DFT results

* (112̄0)-oriented SnHfGe₂ surface (R3m), thickness t = 4.3 Å: r²SCAN (remark: doubtful: the cells may differ in a second way, such as a distortion that only some of them made, so their differences needn't come from the stated change) density of electronic states g(E) within roughly 0.2 eV on either side of the Fermi level 0.535 states/eV per atom